{"compound": "iridium nickel silicide IrNiSi2", "space_group": "Pmn21, no. 31", "system": "(010) face, 10.5 Å slab", "method": "optB88-vdW", "DOS near EF (about ±0.2 eV) [states/eV per atom]": 0.592}
{"compound": "palladium tantalum niobium sulfide PdTaNbS6", "space_group": "Cm, no. 8", "method": "optB88-vdW", "DOS near EF (about ±0.2 eV) [states/eV per atom]": 0.159}
{"compound": "Ni2CuSn", "space_group": "Cmcm", "system": "(001) surface, 8.6 Å film", "method": "revPBE", "DOS near EF (about ±0.2 eV) [states/eV per atom]": 0.604}
{"compound": "nickel silicide NiSi", "system": "(001) thin film, thickness ≈ 9 Å, Ir substituted for the outermost Ni", "method": "PBEsol", "DOS near EF (about ±0.2 eV) [states/eV per atom]": 0.428}
{"compound": "rock-salt LaTe", "space_group": "Fm-3m, no. 225", "method": "PBE", "DOS near EF (about ±0.2 eV) [states/eV per atom]": 0.726, "average Fermi velocity [10⁵ m/s]": 6.164}
{"compound": "HfTi2N3", "space_group": "I4/mmm", "system": "(110) surface, 4.3 Å film", "method": "PBEsol", "DOS near EF (about ±0.2 eV) [states/eV per atom]": 0.498}
{"compound": "molybdenum nickel silicide MoNiSi", "space_group": "F-43m, no. 216", "system": "(110) face, 7.8 Å slab", "method": "PBEsol", "DOS near EF (about ±0.2 eV) [states/eV per atom]": 1.128, "electron spin polarization in an energy window around EF [%]": 24.08, "maximum local spin moment [μB]": 0.598}
{"compound": "intermetallic WMo3(0001)", "space_group": "R-3m, no. 166", "system": "3.6 Å slab", "method": "rSCAN", "DOS near EF (about ±0.2 eV) [states/eV per atom]": 1.375}
{"compound": "zirconium telluride ZrTe2", "space_group": "P-3m1, no. 164", "method": "LDA", "DOS near EF (about ±0.2 eV) [states/eV per atom]": 0.346, "average Fermi velocity [10⁵ m/s]": 5.434}
{"compound": "D019 Ti3In", "space_group": "P63/mmc", "method": "PBE", "remark": "doubtful", "DOS near EF (about ±0.2 eV) [states/eV per atom]": 0.853}
{"compound": "intermetallic Pt2NiCd(010)", "space_group": "C2/m, no. 12", "system": "8.3 Å slab", "method": "LDA", "DOS near EF (about ±0.2 eV) [states/eV per atom]": 1.432}
{"compound": "HfTiSi2", "space_group": "Pmc21", "system": "(010) surface, 15.3 Å film", "method": "vdW-DF-cx", "DOS near EF (about ±0.2 eV) [states/eV per atom]": 0.594}
{"compound": "omega-phase Hf", "method": "revPBE", "DOS near EF (about ±0.2 eV) [states/eV per atom]": 0.756, "average Fermi velocity [10⁵ m/s]": 3.766}
{"compound": "Sn", "space_group": "Fm-3m", "system": "(001) surface, 9.5 Å film", "method": "LDA", "DOS near EF (about ±0.2 eV) [states/eV per atom]": 0.506}
{"compound": "platinum nickel silicide PtNiSi2", "space_group": "Pmn21, no. 31", "system": "(100) face, 10.5 Å slab", "method": "revPBE", "DOS near EF (about ±0.2 eV) [states/eV per atom]": 0.354}
{"compound": "hafnium titanium nitride Hf2TiN3", "space_group": "C2/m, no. 12", "system": "(100) face, 13.2 Å slab", "method": "r2SCAN", "remark": "doubtful", "DOS near EF (about ±0.2 eV) [states/eV per atom]": 0.361}
{"compound": "tungsten molybdenum silicide W2MoSi6", "system": "(100) thin film, ~12 Å thick ({112} of the parent tetragonal lattice), outermost Si replaced by Al", "method": "RPBE", "DOS near EF (about ±0.2 eV) [states/eV per atom]": 0.548}
{"compound": "NiAs-type BiNi(10-10)", "system": "14.2 Å slab", "method": "PBEsol", "DOS near EF (about ±0.2 eV) [states/eV per atom]": 0.719}
{"compound": "GeCo(110)", "space_group": "Pm-3m, no. 221", "system": "8.3 Å slab", "method": "PBE", "DOS near EF (about ±0.2 eV) [states/eV per atom]": 0.760, "electron spin polarization in an energy window around EF [%]": -0.13, "maximum local spin moment [μB]": 0.719}
{"compound": "intermetallic W3Mo2(110)", "space_group": "I4/mmm, no. 139", "system": "8.9 Å slab", "method": "PBE", "remark": "doubtful", "DOS near EF (about ±0.2 eV) [states/eV per atom]": 0.826}
{"compound": "body-centered cubic Mo(110)", "system": "8.9 Å slab", "method": "r2SCAN+rVV10", "DOS near EF (about ±0.2 eV) [states/eV per atom]": 0.868}
{"compound": "intermetallic MnFeCo2(010)", "space_group": "Imm2, no. 44", "system": "6.0 Å slab", "method": "PBE", "DOS near EF (about ±0.2 eV) [states/eV per atom]": 1.029, "electron spin polarization in an energy window around EF [%]": -36.98, "maximum local spin moment [μB]": 3.430}
{"compound": "intermetallic AgIn(11-20)", "space_group": "P-6m2, no. 187", "system": "8.1 Å slab", "method": "WC", "remark": "doubtful", "DOS near EF (about ±0.2 eV) [states/eV per atom]": 0.259}
{"compound": "tantalum tungsten selenide TaWSe4", "space_group": "C2/m, no. 12", "system": "2D sheet, 2-layer", "method": "optB88-vdW", "DOS near EF (about ±0.2 eV) [states/eV per atom]": 0.529}
{"compound": "Ni2H", "space_group": "R-3m", "method": "LDA", "DOS near EF (about ±0.2 eV) [states/eV per atom]": 1.191, "average Fermi velocity [10⁵ m/s]": 2.101, "electron spin polarization in an energy window around EF [%]": -36.65, "maximum local spin moment [μB]": 0.154}
{"compound": "iron silicide Fe2Si", "space_group": "P-3m1, no. 164", "system": "(10-10) face, 10.1 Å slab", "method": "PBEsol", "DOS near EF (about ±0.2 eV) [states/eV per atom]": 0.772, "electron spin polarization in an energy window around EF [%]": -1.45, "maximum local spin moment [μB]": 2.476}
{"compound": "Lu", "space_group": "P63/mmc", "system": "(0001) surface, 5.5 Å film", "method": "PBEsol", "DOS near EF (about ±0.2 eV) [states/eV per atom]": 2.770}
{"compound": "intermetallic Al2Cu", "system": "(100) thin film, thickness ≈ 9 Å, Ir substituted for the outermost Al", "method": "PBE", "DOS near EF (about ±0.2 eV) [states/eV per atom]": 0.484}
{"compound": "LaFeSi", "space_group": "P4/nmm", "system": "(100) surface, 10.1 Å film", "method": "PBE", "remark": "doubtful", "DOS near EF (about ±0.2 eV) [states/eV per atom]": 1.173}
{"compound": "WTiS2Se2", "space_group": "Cm, no. 8", "system": "2D sheet, 2-layer", "method": "LDA", "DOS near EF (about ±0.2 eV) [states/eV per atom]": 0.451}
{"compound": "Sn3Te2", "space_group": "P21/m", "method": "PBEsol", "DOS near EF (about ±0.2 eV) [states/eV per atom]": 0.360}
{"compound": "Ti3MoCN(010)", "space_group": "Imm2, no. 44", "system": "4.2 Å slab", "method": "LDA", "DOS near EF (about ±0.2 eV) [states/eV per atom]": 0.819}